DFT results

We ran LAK on r2SCAN geometries on an O atom (bonded to 2 Ga and 1 Zn; 2.88 Å from the defect) at interstitial H (charge -1; as a hydroxyl; nearest metals Zn at 2.6 Å, Zn at 2.6 Å, In at 2.7 Å, Ga at 2.8 Å and Ga at 3.1 Å) in low-density non-crystalline InGaZnO₄ (mass density 4.75 g/cm³) (remark: such values missed their lab check; a learned potential made the glass; metals trap two of the electrons, and in HSE06 such forms are almost never as stable as charge +1) and found that its NQCC C_Q for ¹⁷O is -4.46 MHz.